Simulation summary

* the reaction Al(CH3CH(CH2)CH3)3* → Al(CH3CH(CH2)CH3)2* + CH3CH(CH2)CH3* on Al-terminated RuAl(100) precovered with 1.9 acac per nm², 1.61 nm² cell, acac: acetylacetonate: optB88-vdW//rev-vdW-DF2 (remark: the same calculation in rev-vdW-DF2 missed its lab check on clean surfaces' barriers; the barrier may be too high, as the path starts above the reactants' lowest state; the clean surface was searched harder than the layer; only an estimate, as no saddle converged; it binds differently on the clean surface) change in transition-state energy from the clean surface, with both energies relative to the gas -0.03 eV
* reaction Rh(cod)(Cp)* → Rh(cyclo[CH2CH2CHCHCH2CHCHCH])(Cp)* + H* on Rh(211) precovered with 7.9 NH per nm², 1.78 nm² cell, cod: 1,5-cyclooctadiene: RPBE//rev-vdW-DF2 (remark: it binds differently on the clean surface) change in transition-state energy from the clean surface, with both energies relative to the gas 1.37 eV
* surface step Si₂H₆* + Cl* → SiH₃SiH₂* + HCl* on the Si-terminated CoSi₂(111) surface carrying 9.0 preadsorbed Cl per nm², 1.12 nm² surface supercell: optB88-vdW//rev-vdW-DF2 (remark: the same calculation in rev-vdW-DF2 missed its lab check on clean surfaces' barriers; the barrier may be too high, as the path starts above the reactants' lowest state; the surface itself rearranges; the layer rearranges into a higher form than its reference, and a lower one may exist; may include a further rebuilding of the surface; it binds differently on the clean surface) change in transition-state energy from the clean surface, with both energies relative to the gas 2.32 eV
* the reaction SiH3CH3* → CH3* + SiH3* on Si-terminated TaSi2(10-12) precovered with 7.9 CH3 per nm², 1.53 nm² cell: rev-vdW-DF2 (remark: this method missed its lab check on clean surfaces' barriers; the layer has a lower arrangement that the search missed; the barrier may be too high, as the path starts above the reactants' lowest state; the surface itself rearranges; counts from the reactant's rearranged layer; the top may be too high, as its layer is in a higher form than the reactant's; the clean surface's value is doubtful; further bonds break past the saddle) change in transition-state energy from the clean surface, with both energies relative to the gas 1.69 eV
* the reaction SiCl4* → SiCl3* + Cl* on Si-terminated Mo3Si(110) precovered with 3.7 N(CH3)2 per nm², 1.35 nm² cell: r2SCAN+rVV10//rev-vdW-DF2 (remark: the same calculation in rev-vdW-DF2 missed its lab check on clean surfaces' barriers; the search may have missed a lower arrangement of the layer; DFT didn't follow the whole path; the clean surface's value is doubtful) change in transition-state energy from the clean surface, with both energies relative to the gas 0.95 eV
* surface reaction SiH₃CH₃_ad → SiH₂CH₃_ad + H_ad on Si-terminated MoSi₂(112) (tetragonal phase) in the presence of 6.5 coadsorbed Br per nm², 1.24 nm² surface supercell: r2SCAN+rVV10//rev-vdW-DF2 (remark: the same calculation in rev-vdW-DF2 missed its lab check on clean surfaces' barriers; the layer has a lower arrangement that the search missed; the surface itself rearranges; the layer rearranges into a higher form than its reference, and a lower one may exist; it binds differently on the clean surface) change in transition-state energy from the clean surface, with both energies relative to the gas 0.77 eV
* reaction Si₃H₈* → SiH₃SiH₂SiH₂* + H* on Ru/Si-terminated CsCl-type RuSi(110) precovered with 14.4 Si per nm², 0.97 nm² surface supercell: RPBE//rev-vdW-DF2 (remark: the clean surface was searched harder than the layer; it binds differently on the clean surface) change in transition-state energy from the clean surface, with both energies relative to the gas 2.66 eV
* transfer of one hydrogen atom from HCOOH* to the surface, leaving COOH*, on Ir(111) initially covered with 1.9 EtCp groups/nm², 1.61 nm² surface supercell: RPBE//rev-vdW-DF2 (remark: it binds differently on the clean surface; the clean surface's cell may differ in width) change in transition-state energy from the clean surface, with both energies relative to the gas 0.22 eV
* the reaction CH3CH2I* → CH2CH2I* + H* on Mo(110) precovered with 1.7 C6H6 per nm², 1.75 nm² cell: rev-vdW-DF2 (remark: this method missed its lab check on clean surfaces' barriers; the clean surface's value is doubtful; the saddle is mainly another motion than the bond's breaking; a reactant or product has no intact minimum; the clean surface's cell may differ in width; further bonds break past the saddle) change in transition-state energy from the clean surface, with both energies relative to the gas 0.05 eV
* reaction Ru(chd)(CO)3* → Ru(CO)3* + chd* on Ru(10-15) precovered with 5.9 O per nm², 1.69 nm² cell, chd: 1,3-cyclohexadiene: RPBE//rev-vdW-DF2 (remark: the barrier may be far too high, as the path may not begin at the reactant's lowest pose; the layer rearranges into a higher form than its reference, and a lower one may exist; the search may have missed a lower arrangement of the layer; the clean surface was searched harder than the layer; DFT didn't follow the whole path; it binds differently on the clean surface; the clean surface's value is doubtful) change in transition-state energy from the clean surface, with both energies relative to the gas 2.04 eV
* reaction Ti(N(CH3)2)2Cl2* → Ti(CH3NCH2)(N(CH3)2)Cl2* + H* on Al-terminated γ-TiAl(110) precovered with 7.3 Cl per nm², 1.37 nm² surface supercell: r2SCAN+rVV10//rev-vdW-DF2 (remark: the same calculation in rev-vdW-DF2 missed its lab check on clean surfaces' barriers; the layer has a lower arrangement that the search missed; the barrier may be too high, as the path starts above the reactants' lowest state; the surface itself rearranges; counts from the reactant's rearranged layer; the top may be too high, as its layer is in a higher form than the reactant's; the search may have missed a lower arrangement of the layer; may include a further rebuilding of the surface; the layer is metastable; the barrier may be too low, as DFT didn't follow the whole path; the slab's lower magnetic state isn't used; it binds differently on the clean surface) change in transition-state energy from the clean surface, with both energies relative to the gas 1.00 eV
* PtF₆* scission to PtF₅* + F* on Si-terminated PtSi (011) (axis convention b < a < c) precovered by 2.5 H nm⁻², 1.58 nm² surface supercell: rev-vdW-DF2 (remark: this method missed its lab check on clean surfaces' barriers; the clean surface's value is doubtful; further bonds break past the saddle) change in transition-state energy from the clean surface, with both energies relative to the gas -0.03 eV
* the reaction OH* → H* + O* on Si-terminated tetragonal WSi2(112) precovered with 14.5 O per nm², 1.24 nm² cell: rev-vdW-DF2 (remark: this method missed its lab check on clean surfaces' barriers; the layer has a lower arrangement that the search missed; the surface itself rearranges; the layer rearranges into a lower form than its reference; may include a further rebuilding of the surface) change in transition-state energy from the clean surface, with both energies relative to the gas 0.18 eV
* the reaction TiCl* → Ti* + Cl* on Al-terminated Al3Ti(110) precovered with 10.7 C per nm², 1.4 nm² cell: rev-vdW-DF2 (remark: this method missed its lab check on clean surfaces' barriers; the layer has a lower arrangement that the search missed; the surface itself rearranges; may include a further rebuilding of the surface) change in transition-state energy from the clean surface, with both energies relative to the gas -2.85 eV
* the reaction SiH2I2* → SiHI2* + H* on Co/Si-terminated CoSi(100) precovered with 4.3 PF3 per nm², 1.17 nm² cell: optB88-vdW//rev-vdW-DF2 (remark: the same calculation in rev-vdW-DF2 missed its lab check on clean surfaces' barriers; it binds differently on the clean surface; the clean surface's value is doubtful) change in transition-state energy from the clean surface, with both energies relative to the gas 1.25 eV
* surface step Si₂H₆* + Cl* → SiH₃SiH₂* + HCl* on the Si-terminated NiSi₂(111) surface carrying 8.7 preadsorbed Cl per nm², 1.15 nm² surface supercell: optB88-vdW//rev-vdW-DF2 (remark: the same calculation in rev-vdW-DF2 missed its lab check on clean surfaces' barriers; the barrier may be too high, as the path starts above the reactants' lowest state; the surface itself rearranges; the layer rearranges into a higher form than its reference, and a lower one may exist; a lower path, on which other bonds change too, may exist) change in transition-state energy from the clean surface, with both energies relative to the gas 2.56 eV